Calculated properties

r2SCAN+rVV10 run on monoclinic As3HSi5 [C2/m, monoclinic] finished: net magnetic moment μ = 0.00 μB per atom
hybrid DFT (HSE06) run on orthorhombic Li3O4Sb [Cmmm, orthorhombic] finished: theoretical E_g^dir = 4.27 eV
DFT (r2SCAN) run on monoclinic Co2Na2O5Zn [C2/m, monoclinic] finished: average volume per atom = 9.4 A^3/atom
DFT (r2SCAN) run on monoclinic ClCsI2Sn [Cm, monoclinic] finished: enthalpy of formation = -1.24 eV per atom
r2SCAN+rVV10 run on cubic F3Y [Pm-3m, cubic] finished: theoretical energy band gap = 7.84 eV
r2SCAN+rVV10 run on monoclinic AgHg3S4Tl [C2, monoclinic] finished: net magnetic moment μ = 0.00 μB per atom
DD-r2SCANH with spin-orbit coupling run on rhombohedral AgC4Rb3 [R-3m, rhombohedral] finished: excess of the smallest direct bandgap over the fundamental bandgap at the DD-r2SCANH level = 0.15 eV
DFT (PBE) run on orthorhombic Al2NiSc [Pnma, orthorhombic] finished: enthalpy of formation = -0.61 eV per atom
r2SCAN+rVV10 run on tetragonal Al2CrS4 [I4/m, tetragonal] finished: maximum local moment m_max = 3.45 μB, saturation magnetisation μ_0M_s = 0.00 T, energetic preference for ferromagnetism over the lowest-lying alternative ordering = -4 meV per magnetic atom
r2SCANh run on rhombohedral Cl3Li6N [R3m, rhombohedral] finished: net magnetic moment μ = 0.00 μB per atom
r2SCAN+D4 run on monoclinic Ag2Cl13Ga3 [Cm, monoclinic] finished: theoretical energy band gap = 0.57 eV
DFT (r2SCAN) run on Pa2AsSe [R-3m] finished: bulk modulus K = 121 GPa